{"formula": "zinc-blende GaN", "sg": "F-43m", "case": "-2.4% biaxial strain in the (001) plane", "xc": "CHGNet 0.3.0 (machine-learned potential)", "energy relative to the unstrained cell [meV/atom]": 8.707, "mean in-plane stress, positive in tension [GPa]": -4.779}
{"formula": "BiTe", "sg": "P-3m1", "case": "+2.4% biaxial strain in the (0001) plane", "xc": "GFN1-xTB (tight binding)", "energy relative to the unstrained cell [meV/atom]": 5.457, "mean in-plane stress, positive in tension [GPa]": 1.189}
{"formula": "CoNiSi4", "sg": "P4/mmm", "case": "-3% biaxial strain in the (001) plane", "xc": "GFN1-xTB (tight binding)", "energy relative to the unstrained cell [meV/atom]": 7.526, "mean in-plane stress, positive in tension [GPa]": -1.465}
{"formula": "In2Ga2Se3Te", "sg": "Fmm2", "case": "+3.6% shear strain between [010] and [001]", "xc": "PET-OMat-S (machine-learned potential)", "energy relative to the unstrained cell [meV/atom]": 1.257, "shear stress [GPa]": 0.385}
{"formula": "ordered Ta0.5Nb0.5As", "sg": "Imm2", "case": "+2.4% biaxial strain in the (100) plane, other dimensions held", "xc": "MACE-MPA-0+D3(BJ) (machine-learned potential)", "energy relative to the unstrained cell [meV/atom]": 25.98, "mean in-plane stress, positive in tension [GPa]": 9.486}
{"formula": "Sr2TiSnO6", "sg": "Fm-3m", "case": "-2% biaxial strain in the (001) plane", "xc": "rigid-ion Morse (force field)", "energy relative to the unstrained cell [meV/atom]": 9.664, "mean in-plane stress, positive in tension [GPa]": -6.319}
{"formula": "CdZnS2", "sg": "P3m1", "case": "+4.5% biaxial strain in the (11-20) plane", "xc": "MACE-MPA-0+D3(BJ) (machine-learned potential)", "energy relative to the unstrained cell [meV/atom]": 29.53, "mean in-plane stress, positive in tension [GPa]": 4.678}
{"formula": "SnWO5", "sg": "Pm", "case": "+0.8% biaxial strain in the (001) plane", "xc": "SevenNet-l3i5 (machine-learned potential)", "energy relative to the unstrained cell [meV/atom]": 1.828, "mean in-plane stress, positive in tension [GPa]": 2.543}
{"formula": "Ti2N2O", "sg": "Cmc21", "case": "-2% uniaxial strain along [001]", "xc": "GGA-PBE", "energy relative to the unstrained cell [meV/atom]": 1.924, "uniaxial stress, positive in tension [GPa]": -1.703}
{"formula": "Li2TaO2", "sg": "P-3m1", "case": "+3% shear strain between [010] and [100]", "xc": "vdW-DF-cx", "energy relative to the unstrained cell [meV/atom]": 0.947, "shear stress [GPa]": 1.334}
{"formula": "WTiO4", "sg": "Cmmm", "case": "+0.75% uniaxial strain along [001]", "xc": "PET-OMAD-S (machine-learned potential)", "energy relative to the unstrained cell [meV/atom]": 0.544, "uniaxial stress, positive in tension [GPa]": 2.125}
{"formula": "Mg2ZnO3", "sg": "P-3m1", "case": "+1.2% biaxial strain in the (0001) plane", "xc": "rigid-ion Morse (force field)", "energy relative to the unstrained cell [meV/atom]": 2.944, "mean in-plane stress, positive in tension [GPa]": 4.112}